Computed values

Q: What does DFT (r2SCAN) give for a neutral Fe-on-Al antisite in hexagonal Zr6FeAl2 (P-62m, #189) (27-atom host supercell, chemical potentials taken from the elemental phases)?
A: The defect formation enthalpy ΔH_f is 1.98 eV.

Q: What does HSE12s give for a neutral Ni vacancy (next to 11 Al and 1 Ni) in Ni3Al8 (C2/m) (33-atom cell)?
A: The average DOS within approximately ±0.4 eV of the Fermi level is 0.372 states/eV per atom.

Q: What does r²SCAN+rVV10 give for a Zn-for-Sn substitution in orthorhombic TiCoSn (Pnma, #62) (on 1 of 8 sublattice sites) (remark: doubtful: it includes the strain energy of another functional's geometry)?
A: The substitution energy E_sub is 1.00 eV.

Q: What does v2-sregTM give for an In-for-Ge substitution in orthorhombic Ca2GeO4 (Fddd, #70) (on 1 of 4 sublattice sites)?
A: The total spin moment m_s of the cell is 1 μB and the highest spin moment of any atom is 0.160 μB.

Q: What does EAM (force field) give for the tetragonal ordered W0.8Mo0.2(100) surface (I4/m, #87) (10.6-Å-thick slab)?
A: The surface energy γ is 2.82 J/m².

Q: What does v2-sregTM give for RhCo (P3m1)?
A: The average DOS within approximately ±0.4 eV of the Fermi level is 1.207 states/eV per atom, the spin polarization near the Fermi level is -22.69 % and the highest spin moment of any atom is 1.989 μB.

Q: What does DFT (LDA) give for the tetragonal Ga8Sn(110) surface (I4/mmm, #139) (12.3-Å-thick slab)?
A: The surface energy γ is 0.73 J/m².

Q: What does hybrid DFT (HSE06) give for rhombohedral HfZn3Ga3 (R-3m, #166)?
A: The calculated E_gap is 0.00 eV.